Relaxed structures from a DFT study of As on Si's site next to interstitial Cl in Si (Fd-3m)

They can include metastable forms and reference structures, such as a clean host or a free molecule. Learned potentials proposed many of the starting structures, and made any amorphous part.

A periodic cell (AsClSi215, charge +1, net moment 1 μB), relaxed in HSE06:
217
Lattice="16.3327 0 0 0 0 16.3327 0 -16.3327 0" pbc="T T T"
Si 6.128 -15.647 0.681
Si 11.52 -15.624 0.708
Si 3.4 -12.928 0.68
Si 8.827 -12.912 0.686
Si 14.274 -12.897 0.698
Si 0.68 -10.201 0.682
Si 6.12 -10.204 0.678
Si 11.563 -10.192 0.683
Si 3.404 -7.49 0.677
Si 8.852 -7.481 0.678
Si 14.293 -7.477 0.679
Si 6.135 -4.772 0.674
Si 11.574 -4.751 0.682
Si 0.666 -4.74 0.657
Si 3.404 -2.03 0.652
Si 8.842 -2.04 0.685
Si 0.674 -15.537 0.785
Si 14.071 -1.966 0.901
Si 4.758 -14.292 2.038
Si 2.036 -11.566 2.042
Si 7.47 -11.559 2.048
Si 4.758 -8.848 2.042
Si 10.205 -8.837 2.046
Si 15.651 -8.839 2.039
Si 2.037 -6.108 2.024
Si 7.489 -6.127 2.043
Si 12.932 -6.116 2.04
Si 4.757 -3.407 2.025
Si 10.199 -3.4 2.049
Si 15.628 -3.356 2.04
Si 2.016 -0.691 2.033
Si 7.481 -0.678 2.044
Si 10.172 -14.264 2.062
Si 15.617 -14.215 2.12
Si 12.915 -11.545 2.057
Si 12.758 -0.615 2.214
Si 3.395 -15.66 3.388
Si 8.826 -15.646 3.417
Si 0.678 -12.889 3.444
Si 6.114 -12.928 3.404
Si 11.558 -12.917 3.413
Si 3.401 -10.209 3.4
Si 8.843 -10.202 3.403
Si 14.288 -10.192 3.408
Si 0.681 -7.476 3.392
Si 6.125 -7.489 3.396
Si 11.569 -7.478 3.402
Si 3.399 -4.761 3.393
Si 8.845 -4.768 3.402
Si 14.29 -4.751 3.397
Si 0.667 -2.035 3.415
Si 6.119 -2.045 3.393
Si 14.263 -15.624 3.451
Si 11.472 -2.05 3.5
Si 4.765 -6.126 4.75
Si 2.038 -14.295 4.759
Si 7.471 -14.283 4.771
Si 12.91 -14.264 4.8
Si 4.758 -11.568 4.764
Si 10.2 -11.559 4.772
Si 15.64 -11.547 4.782
Si 2.041 -8.843 4.752
Si 7.484 -8.845 4.763
Si 12.925 -8.837 4.766
Si 10.208 -6.122 4.764
Si 15.651 -6.119 4.755
Si 2.041 -3.402 4.758
Si 7.484 -3.403 4.757
Si 12.923 -3.4 4.773
Si 4.759 -0.682 4.754
Si 10.15 -0.665 4.822
Si 15.641 -0.671 4.775
Si 6.117 -15.655 6.123
Si 0.679 -15.648 6.127
Si 11.555 -15.646 6.145
Si 3.402 -12.936 6.118
Si 8.843 -12.928 6.129
Si 14.286 -12.912 6.145
Si 0.685 -10.208 6.116
Si 6.126 -10.211 6.121
Si 11.568 -10.202 6.129
Si 3.41 -7.491 6.109
Si 8.85 -7.487 6.122
Si 14.293 -7.481 6.119
Si 0.683 -4.766 6.116
Si 6.131 -4.771 6.11
Si 11.569 -4.768 6.126
Si 3.405 -2.043 6.117
Si 8.822 -2.048 6.15
Si 14.286 -2.04 6.13
Si 4.761 -14.292 7.482
Si 10.2 -14.283 7.501
Si 15.652 -14.286 7.487
Si 2.043 -11.575 7.476
Si 7.485 -11.569 7.487
Si 12.923 -11.559 7.501
Si 4.767 -8.85 7.478
Si 15.649 -8.869 7.459
Si 10.208 -8.845 7.488
Si 2.048 -6.136 7.465
Si 7.492 -6.126 7.479
Si 12.929 -6.127 7.483
Si 4.776 -3.408 7.464
Si 10.215 -3.403 7.487
Si 15.653 -3.408 7.477
Si 2.046 -0.681 7.477
Si 7.485 -0.676 7.487
Si 12.928 -0.678 7.49
Si 3.405 -15.655 8.841
Si 14.29 -15.647 8.844
Si 0.682 -12.928 8.845
Si 6.129 -12.939 8.843
Si 3.413 -10.224 8.833
Si 8.851 -10.211 8.845
Si 0.698 -7.54 8.791
Si 6.135 -7.493 8.836
Si 11.576 -7.489 8.847
Si 3.424 -4.78 8.815
Si 8.862 -4.771 8.841
Si 14.297 -4.772 8.837
Si 0.691 -2.051 8.829
Si 6.153 -2.057 8.819
Si 8.848 -15.655 8.855
Si 11.568 -12.928 8.857
Si 14.293 -10.204 8.851
Si 11.578 -2.045 8.853
Si 15.645 -6.217 10.118
Si 4.822 -0.675 10.15
Si 2.045 -14.29 10.206
Si 7.489 -14.292 10.211
Si 12.933 -14.292 10.213
Si 4.771 -11.58 10.201
Si 10.208 -11.568 10.214
Si 15.654 -11.57 10.208
Si 2.051 -8.869 10.188
Si 7.494 -8.85 10.204
Si 12.929 -8.848 10.213
Si 4.777 -6.134 10.195
Si 10.222 -6.126 10.206
Si 2.063 -3.423 10.165
Si 7.507 -3.408 10.195
Si 12.946 -3.407 10.214
Si 10.218 -0.682 10.212
Si 15.661 -0.686 10.184
Si 0.721 -4.908 11.421
Si 3.428 -7.521 11.544
Si 6.156 -4.78 11.547
Si 3.49 -2.064 11.481
Si 6.131 -15.655 11.567
Si 11.584 -15.659 11.577
Si 0.655 -15.645 11.556
Si 3.404 -12.931 11.568
Si 8.853 -12.936 11.569
Si 14.291 -12.928 11.571
Si 0.684 -10.21 11.563
Si 6.138 -10.224 11.558
Si 11.571 -10.209 11.57
Si 8.863 -7.491 11.561
Si 14.295 -7.49 11.567
Si 11.579 -4.761 11.572
Si 8.855 -2.043 11.566
Si 14.32 -2.03 11.568
Si 15.66 -3.588 12.725
Si 2.184 -0.604 12.788
Si 4.765 -14.29 12.927
Si 10.213 -14.295 12.934
Si 15.653 -14.277 12.948
Si 2.046 -11.565 12.926
Si 7.496 -11.575 12.929
Si 12.929 -11.566 12.936
Si 4.783 -8.869 12.92
Si 15.656 -8.851 12.925
Si 10.22 -8.843 12.931
Si 2.07 -6.17 12.901
Si 7.507 -6.136 12.924
Si 12.948 -6.108 12.935
Si 4.806 -3.423 12.909
Si 10.213 -3.402 12.931
Si 7.495 -0.681 12.925
Si 12.938 -0.691 12.956
As 1.425 -2.699 13.547
Si 3.416 -15.645 14.317
Si 8.845 -15.648 14.293
Si 14.186 -15.537 14.297
Si 0.678 -12.91 14.294
Si 6.127 -12.928 14.29
Si 11.528 -12.889 14.294
Si 3.409 -10.21 14.287
Si 8.856 -10.208 14.286
Si 14.29 -10.201 14.291
Si 0.692 -7.494 14.28
Si 6.181 -7.54 14.274
Si 11.58 -7.476 14.291
Si 3.55 -4.908 14.251
Si 8.855 -4.766 14.289
Si 14.315 -4.74 14.306
Si 6.142 -2.051 14.281
Si 11.557 -2.035 14.304
Cl 16.053 -2.004 15.249
Si 2.047 -8.851 15.648
Si 15.663 -6.131 15.641
Si 2.246 -3.588 15.644
Si 4.788 -0.686 15.643
Si 2.023 -14.277 15.652
Si 7.485 -14.286 15.652
Si 12.852 -14.215 15.687
Si 4.764 -11.57 15.651
Si 15.645 -11.557 15.659
Si 10.19 -11.547 15.664
Si 7.513 -8.869 15.656
Si 12.932 -8.839 15.653
Si 4.853 -6.217 15.659
Si 10.217 -6.119 15.653
Si 7.494 -3.408 15.651
Si 12.932 -3.356 15.676
Si 10.197 -0.671 15.663
Si 15.223 -0.267 16.081

A periodic cell (AsClSi215), relaxed in HSE06:
217
Lattice="16.3327 0 0 0 0 16.3327 0 -16.3327 0" pbc="T T T"
Si 0.685 -15.643 0.682
Si 6.127 -15.648 0.689
Si 11.559 -15.645 0.697
Si 3.403 -12.933 0.677
Si 8.852 -12.924 0.685
Si 14.294 -12.912 0.694
Si 0.685 -10.215 0.665
Si 6.129 -10.207 0.675
Si 11.575 -10.2 0.682
Si 3.411 -7.491 0.661
Si 8.854 -7.483 0.674
Si 14.296 -7.475 0.675
Si 0.685 -4.758 0.666
Si 6.136 -4.768 0.662
Si 11.575 -4.763 0.678
Si 3.409 -2.037 0.673
Si 8.824 -2.044 0.71
Si 14.289 -2.038 0.679
Si 4.759 -14.289 2.043
Si 15.655 -14.285 2.044
Si 2.041 -11.575 2.035
Si 7.487 -11.566 2.041
Si 15.651 -8.872 2.008
Si 4.769 -8.848 2.033
Si 10.212 -8.842 2.04
Si 2.049 -6.133 2.015
Si 7.496 -6.123 2.033
Si 12.932 -6.121 2.038
Si 4.781 -3.405 2.018
Si 10.22 -3.398 2.043
Si 15.655 -3.403 2.032
Si 2.048 -0.677 2.036
Si 12.933 -0.675 2.044
Si 10.207 -14.283 2.056
Si 12.93 -11.56 2.052
Si 7.486 -0.674 2.05
Si 0.697 -7.541 3.341
Si 3.401 -15.653 3.406
Si 8.852 -15.652 3.411
Si 14.297 -15.65 3.405
Si 0.682 -12.93 3.409
Si 6.127 -12.934 3.397
Si 11.576 -12.929 3.413
Si 3.412 -10.221 3.389
Si 8.854 -10.208 3.399
Si 14.296 -10.205 3.406
Si 6.138 -7.491 3.391
Si 11.577 -7.483 3.399
Si 3.428 -4.78 3.366
Si 8.863 -4.766 3.395
Si 14.298 -4.766 3.394
Si 6.146 -2.051 3.382
Si 0.691 -2.047 3.39
Si 11.583 -2.04 3.41
Si 2.05 -8.868 4.746
Si 15.651 -6.214 4.668
Si 4.778 -6.133 4.748
Si 2.068 -3.427 4.716
Si 4.806 -0.682 4.721
Si 2.034 -14.297 4.777
Si 7.485 -14.29 4.76
Si 12.939 -14.294 4.775
Si 4.768 -11.577 4.758
Si 10.211 -11.568 4.765
Si 15.65 -11.574 4.772
Si 7.496 -8.848 4.759
Si 12.931 -8.844 4.762
Si 10.222 -6.12 4.761
Si 7.506 -3.403 4.752
Si 12.952 -3.397 4.774
Si 10.221 -0.676 4.768
Si 15.663 -0.688 4.754
Si 0.734 -4.916 5.967
Si 3.48 -2.072 6.045
Si 0.67 -15.668 6.139
Si 6.132 -15.656 6.121
Si 11.592 -15.664 6.138
Si 3.403 -12.933 6.126
Si 8.848 -12.935 6.116
Si 14.299 -12.941 6.145
Si 0.685 -10.215 6.123
Si 6.138 -10.221 6.114
Si 11.575 -10.204 6.119
Si 3.429 -7.519 6.1
Si 8.863 -7.486 6.116
Si 14.297 -7.488 6.117
Si 6.154 -4.777 6.103
Si 11.583 -4.757 6.125
Si 14.338 -2.051 6.138
Si 8.86 -2.041 6.121
Si 15.73 -3.592 7.287
Si 2.154 -0.689 7.376
Si 4.77 -14.289 7.483
Si 10.206 -14.29 7.476
Si 15.642 -14.308 7.531
Si 2.046 -11.573 7.492
Si 7.496 -11.571 7.482
Si 12.924 -11.562 7.486
Si 4.783 -8.865 7.476
Si 10.22 -8.839 7.484
Si 15.656 -8.849 7.479
Si 2.07 -6.168 7.453
Si 7.506 -6.129 7.478
Si 12.952 -6.107 7.487
Si 4.801 -3.42 7.463
Si 10.222 -3.395 7.487
Si 7.5 -0.678 7.481
Si 12.961 -0.678 7.514
Si 1.076 -2.449 8.434
Si 3.423 -15.675 8.839
Si 8.854 -15.646 8.847
Si 6.131 -12.927 8.845
Si 11.473 -12.842 8.829
Si 3.41 -10.208 8.845
Si 8.83 -10.178 8.839
Si 14.289 -10.202 8.843
Si 0.692 -7.491 8.834
Si 6.154 -7.508 8.83
Si 11.582 -7.472 8.842
Si 3.498 -4.855 8.806
Si 8.86 -4.761 8.841
Si 14.336 -4.74 8.831
Si 6.144 -2.049 8.833
Si 14.142 -15.508 8.89
Si 0.67 -12.921 8.861
Si 11.575 -2.03 8.854
Cl 15.845 -1.582 9.472
Si 2.097 -14.254 10.183
Si 7.495 -14.282 10.206
Si 12.799 -14.152 10.212
Si 4.776 -11.559 10.205
Si 10.16 -11.511 10.215
Si 15.644 -11.549 10.221
Si 2.048 -8.845 10.204
Si 7.492 -8.838 10.208
Si 12.934 -8.837 10.206
Si 4.817 -6.172 10.201
Si 10.218 -6.116 10.207
Si 15.664 -6.125 10.191
Si 2.176 -3.52 10.175
Si 7.501 -3.401 10.204
Si 12.954 -3.371 10.21
Si 4.795 -0.682 10.199
Si 10.216 -0.664 10.218
Si 14.744 -16.123 11.089
Si 0.673 -4.734 11.536
Si 3.424 -2.046 11.533
As 0.721 -15.578 11.636
Si 6.139 -15.645 11.568
Si 11.553 -15.62 11.592
Si 3.424 -12.912 11.581
Si 8.837 -12.909 11.575
Si 14.254 -12.89 11.567
Si 0.686 -10.198 11.571
Si 6.127 -10.193 11.568
Si 11.56 -10.185 11.569
Si 3.402 -7.476 11.562
Si 8.851 -7.474 11.563
Si 14.298 -7.475 11.563
Si 6.134 -4.763 11.558
Si 11.586 -4.747 11.553
Si 8.854 -2.035 11.568
Si 14.116 -1.987 11.725
Si 4.779 -14.285 12.93
Si 10.19 -14.268 12.945
Si 2.038 -11.565 12.934
Si 7.48 -11.553 12.936
Si 12.922 -11.53 12.944
Si 4.758 -8.839 12.926
Si 10.208 -8.827 12.931
Si 15.655 -8.836 12.928
Si 2.032 -6.099 12.913
Si 7.486 -6.123 12.926
Si 12.939 -6.107 12.921
Si 4.77 -3.4 12.923
Si 10.203 -3.406 12.927
Si 15.639 -3.346 12.901
Si 7.494 -0.675 12.932
Si 15.573 -14.244 12.97
Si 2.098 -0.702 12.956
Si 12.782 -0.663 13.077
Si 3.423 -15.636 14.3
Si 8.837 -15.64 14.305
Si 14.253 -15.645 14.325
Si 0.673 -12.91 14.305
Si 6.126 -12.917 14.297
Si 11.572 -12.915 14.299
Si 3.403 -10.204 14.283
Si 8.852 -10.197 14.291
Si 14.294 -10.187 14.3
Si 0.682 -7.47 14.281
Si 6.126 -7.485 14.281
Si 11.577 -7.47 14.286
Si 3.402 -4.756 14.28
Si 8.847 -4.766 14.282
Si 14.299 -4.735 14.271
Si 0.668 -2.021 14.291
Si 6.131 -2.037 14.287
Si 11.464 -2.054 14.381
Si 2.038 -14.282 15.648
Si 2.04 -8.843 15.638
Si 7.487 -8.841 15.649
Si 4.767 -6.123 15.637
Si 10.212 -6.117 15.647
Si 15.649 -6.109 15.638
Si 2.045 -3.389 15.64
Si 7.494 -3.4 15.645
Si 7.48 -14.279 15.662
Si 12.921 -14.269 15.685
Si 4.758 -11.563 15.652
Si 10.209 -11.558 15.656
Si 15.651 -11.557 15.656
Si 12.931 -8.831 15.654
Si 12.924 -3.396 15.652
Si 4.776 -0.677 15.655
Si 10.153 -0.667 15.709
Si 15.643 -0.66 15.663
